argyrodite (Ag8GeS6), silver-site vacancy, site 4a at 0.01 0.02 0; r²SCAN with HSE06 band edges; ε(−/0) − Ev: 0.06 eV; Ec − ε(−/0): 1.48 eV
orthorhombic ZnSiAsP in I2_12_12_1, #24, carbon on the phosphorus site; r²SCAN with HSE06 band edges; ε(−/0) − Ev: 0.04 eV; Ec − ε(−/0): 1.78 eV
MgBeS2 in I-42d, Be vacancy; r²SCAN with HSE06 band edges (remark: further charges may be stable); ε(0/2+) − Ev: 0.85 eV; Ec − ε(0/2+): 3.33 eV; ε(2−/−) − Ev: 2.22 eV; Ec − ε(2−/−): 1.96 eV
cubic Sc4C3 in I-43d, #220, zinc on the scandium site; HSE06; ε(−/0) − Ev: 0.00 eV; Ec − ε(−/0): 1.01 eV
SrCuAs in P63/mmc, Mg on Cu's site; r²SCAN with HSE06 band edges; ε(0/+) − Ev: 0.51 eV; Ec − ε(0/+): 0.03 eV
cubic magnesium dioxide, sulfur on the oxygen site; HSE06; ε(0/+) − Ev: 0.81 eV; Ec − ε(0/+): 5.54 eV
tetragonal CaGeO3 (calcium metagermanate) in I4_1/a, #88, hydrogen interstitial defect; HSE06; ε(−/+) − Ev: 4.35 eV; Ec − ε(−/+): 0.22 eV
bridgmanite (magnesium metasilicate) in Pnma, #62, magnesium antisite on the silicon site; HSE06 (remark: further charges may be stable); ε(2−/−) − Ev: 1.13 eV; Ec − ε(2−/−): 6.80 eV
tetragonal GaCuSr2O3S in P4/nmm, #129, fluorine on the oxygen site, site 2c at 0.25 0.25 0.57; DD-RSH-CAM (remark: further charges may be stable); ε(−/+) − Ev: 2.85 eV; Ec − ε(−/+): 0.24 eV
NaCl-type strontium monoxide, yttrium on the strontium site; HSE06; ε(0/+) − Ev: 4.77 eV; Ec − ε(0/+): 0.02 eV
cubic PtNa2H6 in Fm-3m, #225, magnesium on the sodium site; HSE06; ε(0/+) − Ev: 4.48 eV; Ec − ε(0/+): 0.13 eV
hexagonal MoWSe4 in P-6m2, #187, tungsten-site vacancy; HSE06; ε(0/+) − Ev: 0.11 eV; Ec − ε(0/+): 1.31 eV; ε(−/0) − Ev: 0.61 eV; Ec − ε(−/0): 0.81 eV; ε(2−/−) − Ev: 1.22 eV; Ec − ε(2−/−): 0.20 eV